Simulation summary

* rock-salt PbTe (space group Fm-3m), (001) surface, 19.3 Å film: HSE06 ionization energy 4.91 eV; vs experiment: PbTe (Fm-3m): ionisation energy 5 eV (photoemission threshold)
* monoclinic HfTaNb4N6 (space group Pm, monoclinic), neutral V(N) (next to 5 Nb and 1 Ta), 24 atoms per supercell: PBEsol density of states within about 0.4 eV of the Fermi level 0.342 states/eV per atom
* antifluorite potassium selenide(111) surface, t_film = 8.6 Å: HSE06@PBE theoretical smallest direct gap 2.998 eV
* monoclinic Tl2PbSnTe4 (space group C2/m, monoclinic): PBEsol volume 31.6 Å³ per atom